Simulation summary

Task: estimate the PBEsol on HSE06 geometries result for Zn on Al's site next to a vacancy of Al in α-Al2O3 (R-3c) (charge -1, spin 3/2, about C1 symmetry, nucleus: Al with 6 O at 1.82 to 2.00 Å, 3.71 Å from the atom with the most spin, mean of 2 alike) (remark: the ground state is unsure; the isotropic part lacks core polarization).
Answer: isotropic ²⁷Al hyperfine coupling a -6.00 MHz and axial ²⁷Al hyperfine coupling b (A∥ = a + 2b) 0.33 MHz

Task: estimate the PBEsol on HSE06 geometries result for the (Zn_{Al} + Y_{Al}) complex in AlN (charge +1, spin 1, about C1 symmetry, nucleus: Al with 4 N at 1.85 to 1.88 Å, 1.87 Å from the atom with the most spin) (remark: the isotropic part lacks core polarization).
Answer: isotropic ²⁷Al hyperfine coupling a -8.38 MHz and axial ²⁷Al hyperfine coupling b (A∥ = a + 2b) 0.24 MHz